Computed values

r2SCAN run on Nb4ScS8 (#194) finished: formation energy per atom = -1.53 eV per atom